Simulation summary

GaAs (gallium arsenide) (F-43m), cleavage along the (111) plane / r2SCAN (remark: this method missed its lab check; may depend on the slab's thickness; leaves out plastic flow and lattice trapping) / Griffith K_Ic for the least tough crack-front direction: 0.476 MPa m^0.5 / mode I critical stress intensity factor from the Griffith criterion, maximized over crack-front directions: 0.479 MPa m^0.5
TiB2 (titanium diboride) (P6/mmm), cleavage along the (0001) plane, isostructural with AlB2 / r2SCAN (remark: this method missed its lab check; r2SCAN probably overstates the clean faces' magnetism; leaves out plastic flow and lattice trapping) / Griffith fracture toughness K_Ic: 2.10 MPa m^0.5